Simulation summary

V7Mn6Fe2 (P4/mmm) by DFT-r2SCAN -> volume 13.0 Å³ per atom
Ta3B2 (P4/mbm), (310) surface by DFT-r2SCAN -> work function 4.26 eV
Rh₂Pd₅Au₆Hg₂Cd₁₂ (No. 65) by DFT-r2SCAN -> signed spin polarisation of the current (majority +, minority −) 0.00 %
CdSb₂O₆ (No. 150), (30-32) slab by DFT-r2SCAN -> surface energy 1.33 J/m^2
Rh₅In₄Al (No. 10) by DFT-r2SCAN -> volume 15.9 Å³ per atom
CeTe₂O₆ (No. 60) by DFT-r2SCAN -> formation energy -1.88 eV/atom
Y₂NiSi₃ (No. 70) by DFT-PBEsol -> magnetization M 0.00 μB/atom
TiO₂(B) by DFT-HSE06 -> computed band gap 4.38 eV [expt.: band gap = 3.0 eV (TiO2 (B), n-type)]
Ca₇LaW₇SbO₃₂ (No. 81) by DFT-HSE06 -> computed band gap 5.23 eV
Cu3AsS4 (I-42m), (102) surface by r²SCAN+rVV10 -> surface energy 0.51 J/m^2
Y2MgAl (Fm-3m) by DFT-r2SCAN -> volume 25.0 Å³ per atom
chalcopyrite InAlAs₂ (No. 122) by a search for surface states (r²SCAN+rVV10) (remark: may differ on a face or cut of like energy) -> computed energy range of the band gap covered by surface states 0.00 eV, computed extent of occupied surface states into the band gap 0.00 eV, computed intrusion of empty surface bands into the bulk gap 0.00 eV
Zr15Ag2Hg2Sn (P42/m) by r²SCAN+rVV10 -> formation energy -0.20 eV/atom
V₅Mn₂Ru (No. 123), (001) slab by DFT-r2SCAN -> surface energy 2.73 J/m^2
C40 NbSi2 (P6222), dilute Al solute by DFT-r2SCAN -> solution energy of Al on the Nb site 1.78 eV, E_sol(Al_Nb) at the solubility limit 1.88 eV, change in supercell volume on replacing one niobium atom with aluminum -0.6 Å³, Al–vacancy binding energy for Al on the Nb site 0.67 eV
NiCu4C4 (P-3m1) by DFT-r2SCAN -> volume 11.0 Å³ per atom